Cs2AgMgF6 (P4/mmm) by r2SCAN -> mass per unit volume 5.27 g/cc, signed distance to the hull of all other phases (positive above) 33 meV atom⁻¹, atomization energy per atom 3.88 eV atom⁻¹
Be2BO2N (P3m1, no. 156) by PBE -> formation energy per atom -2.14 eV atom⁻¹
FeNiAs2 (Pmma) by r2SCAN -> mass per unit volume 7.59 g/cc, signed distance to the hull of all other phases (positive above) 34 meV atom⁻¹, atomization energy per atom 3.94 eV atom⁻¹, N(EF) 0.54 per eV per atom
KSiB3 (Pnnm, no. 58) by r²SCAN+rVV10 -> net magnetic moment μ 0.00 μB/atom
disilver carbonate (Ag2CO3) (Cmcm, no. 63) by optB86b-vdW -> net magnetic moment μ 0.00 μB/atom
RuRbO3 (Pm-3m, no. 221) by r²SCAN+rVV10 -> mass per unit volume 6.46 g/cc, signed distance to the hull of all other phases (positive above) 93 meV atom⁻¹, atomization energy per atom 4.54 eV atom⁻¹
Rb2LiVF6 (Fm-3m) by r²SCAN+U (remark: the magnetic order is undecided) -> largest atom-resolved magnetic moment 1.55 μB, saturation magnetic polarisation Js 0.17 T, energy of the lowest non-ferromagnetic order relative to the ferromagnetic state 0.0 meV per magnetic atom
thallium pyrovanadate (Tl4V2O7) (P-3m1, no. 164) by r2SCAN -> mass per unit volume 7.21 g/cc, signed distance to the hull of all other phases (positive above) -18 meV atom⁻¹, atomization energy per atom 4.76 eV atom⁻¹; vs experimental value: Tl4V2O7 (phase not stated): density 8.21 g/cm³ (292 K)
Cu3LiSi (P4/nmm, no. 129) by r2SCAN -> formation energy per atom -0.16 eV atom⁻¹
GaErO3 (Cmcm, no. 63) by r2SCAN (remark: 4f moments left out) -> net magnetic moment μ 0.00 μB/atom
Pd3RbAsTe3 (R3m, no. 160) by r²SCAN+rVV10 -> mass per unit volume 6.04 g/cc, signed distance to the hull of all other phases (positive above) 128 meV atom⁻¹, atomization energy per atom 3.52 eV atom⁻¹
SnTa6Si2 (I4/mcm, no. 140) by r2SCAN -> mass per unit volume 13.53 g/cc, signed distance to the hull of all other phases (positive above) 141 meV atom⁻¹, atomization energy per atom 7.00 eV atom⁻¹, N(EF) 0.57 per eV per atom
hollandite-type Ti4KO8 by r2SCAN -> mass per unit volume 3.91 g/cc, signed distance to the hull of all other phases (positive above) 3 meV atom⁻¹, atomization energy per atom 6.45 eV atom⁻¹, N(EF) 0.33 per eV per atom
LiMgPtSb (F-43m) by r2SCAN -> bulk modulus 94 GPa
GaAuZn2O4 (P3m1, no. 156) by r2SCAN -> mass per unit volume 7.77 g/cc, atomization energy per atom 3.87 eV atom⁻¹, N(EF) 0.126 per eV per atom
Pt2BaO3 (Cmmm, no. 65) by r²SCAN+rVV10 -> formation energy per atom -1.17 eV atom⁻¹
Cd2VO7P (Cm, no. 8) by r²SCAN+U -> computed electronic band gap 3.26 eV
FeNiOF3 (Amm2, no. 38) by PBE -> mass per unit volume 4.55 g/cc, signed distance to the hull of all other phases (positive above) 56 meV atom⁻¹, atomization energy per atom 4.40 eV atom⁻¹
MnCaO2 (C2/c, no. 15) by r²SCAN+U -> formation energy per atom -2.61 eV atom⁻¹
monoclinic barium carbonate by r2SCAN -> mass per unit volume 4.18 g/cc, signed distance to the hull of all other phases (positive above) 15 meV atom⁻¹, atomization energy per atom 6.07 eV atom⁻¹; vs experimental value: BaCO3 (witherite, Pnma): density 4.29 g/cm³
tetrafluorogermane (GeF4) (I-43m, no. 217) by rev-vdW-DF2 -> lattice energy (E_latt) 33.9 kJ mol⁻¹
VN2H2 (P-3m1, no. 164), double counting: fixed, kelvin: 600 by PBEsol+DMFT at 600 K with a fixed double counting -> magnetic-ion contribution to the states at the poorer edge of the DMFT gap (0 if there is no gap or a wide band sets it) 0.0 %
Ir15Zr2U3 (P4/mmm, no. 123) by PBEsol, at 300 K with vibrations -> PBEsol volume at 300 K including vibrational effects 15.79 Å³ per atom
TlMoF6 (C2/m) by r²SCAN+U -> cell volume per atom 16.6 Å³ per atom